Computed values

[DFT-PBEsol] Cu2AgAuGa4O8 (space group C2/m, #12): effective mass of electrons = 0.65 m_0
[r²SCAN+D3(BJ)] WMoSSe3 (space group P2/m), sheet, 1 layer: effective mass of electrons = 0.43 m_0
[DFT-PBEsol] K4ThO4 (space group C2/m): effective mass of electrons = 0.64 m_0
[SCAN+rVV10] LiIn5S4Se4 (space group P-42m, #111): effective mass of electrons = 0.19 m_0
[r²SCAN+D3(BJ)] AlCl3 (space group R-3), sheet, 3 layers: effective mass of electrons = 1.33 m_0
[DFT-r2SCAN] Cd2Zn3S2Se3 (space group R3m): effective mass of electrons = 0.13 m_0
[DFT-r2SCAN] KTl2Br3 (space group Immm) (remark: doubtful): effective mass of electrons = 0.49 m_0
[EV93] TiMn2O6 (space group P-31m, #162) (remark: not the ground state): effective mass of electrons = 0.90 m_0
[DFT-PBEsol] Ba4LiAg3Hf2S10 (space group P1, #1): effective mass of electrons = 0.53 m_0
[WC] K2HfH6 (space group P-62m): effective mass of electrons = 1.51 m_0
[DFT-PBEsol] Bi3InTe6 (space group Cmc21, #36) (remark: doubtful: the gap is so narrow that the bands may be inverted): effective mass of electrons = 0.11 m_0
[SCAN+rVV10] ordered RbLiZn0.5Cd0.5Se2 (space group C222, #21): effective mass of electrons = 0.21 m_0